Computed values

r²SCAN+rVV10 predicts that NbInBiTe5 (space group P-1) (remark: the magnetic order is undecided) has a magnetization M of 0.11 μB per atom.
r²SCAN+rVV10 predicts that Mn2Ba3As2Te2 (space group I4/mmm) has a magnetization M of 0.00 μB per atom.
r2SCAN predicts that MnLiNa2As2 (space group Ibam) has a magnetization M of 0.67 μB per atom.
r2SCAN gives Pt3HgCd2 (space group Cmmm) a magnetization M of 0.00 μB per atom.
r²SCAN+rVV10 predicts that MgCaTe2 (space group P3m1) has a magnetization M of 0.00 μB per atom.
r²SCAN+rVV10 gives Cu5O4F (space group P21/m) a magnetization M of 0.00 μB per atom.
r2SCAN predicts that Gd3Nb4O3 (space group C2/m) has a magnetization M of 0.00 μB per atom.
r²SCAN+rVV10 gives Nb4S5 (space group Cmc21) a magnetization M of 0.00 μB per atom.
r2SCAN predicts that TaN2 (space group P-6m2) has a magnetization M of 0.00 μB per atom.
r²SCAN+rVV10 predicts that HfZn2GeO6 (space group R3) has a magnetization M of 0.00 μB per atom.
r2SCAN predicts that WBe2CuN3 (space group R3m) has a magnetization M of 0.00 μB per atom.
r2SCAN gives SnY2BaSe6 (space group P21/m) a magnetization M of 0.00 μB per atom.
r2SCAN gives W2SrO6 (space group P4/mmm) a magnetization M of 0.00 μB per atom.
r2SCAN gives Ni3Se4 (space group Fd-3m) a magnetization M of 0.06 μB per atom.
r²SCAN+U predicts that TiCrO4 (space group I41/a) has a magnetization M of 0.33 μB per atom.
r²SCAN+rVV10 predicts that RhLaSe (space group P213) has a magnetization M of 0.00 μB per atom.
r2SCAN predicts that ScMoSbO6 (space group P-1) has a magnetization M of 0.00 μB per atom.
r2SCAN predicts that ClF6 (space group Im-3m) has a magnetization M of 0.00 μB per atom.
r2SCAN gives ZnRhTa (space group P4/mmm) a magnetization M of 0.00 μB per atom.
r2SCAN gives CoScB4 (space group Cmmm) a magnetization M of 0.00 μB per atom.
r²SCAN+U predicts that NiZr2O5 (space group Pnma) has a magnetization M of 0.00 μB per atom.
r2SCAN predicts that MnSrO2 (space group P63mc) has a magnetization M of 0.00 μB per atom.
r2SCAN gives GaMo3O6 (space group C2/m) a magnetization M of 0.00 μB per atom.
r2SCAN gives W4Ge3 (space group P4/mmm) a magnetization M of 0.00 μB per atom.
optB86b-vdW predicts that Ba2Pd (space group P-3m1) has a magnetization M of 0.00 μB per atom.
r²SCAN+rVV10 gives ScSb3S6 (space group Pmn21) a magnetization M of 0.00 μB per atom.
r2SCAN predicts that Ca2TiSe4 (space group Immm) has a magnetization M of 0.00 μB per atom.
r²SCAN+rVV10 gives TiTeF8 (space group Pbca) a magnetization M of 0.00 μB per atom.
r2SCAN predicts that Os2Na3Sb5 (space group P-1) has a magnetization M of 0.00 μB per atom.
r2SCAN gives WSnSr2O6 (space group P63/mcm) a magnetization M of 0.00 μB per atom.
PBEsol gives MoCr3H4 (space group P63/mmc) a magnetization M of 0.00 μB per atom.
r²SCAN+rVV10 gives SnZnSiO5 (space group Pnna) a magnetization M of 0.00 μB per atom.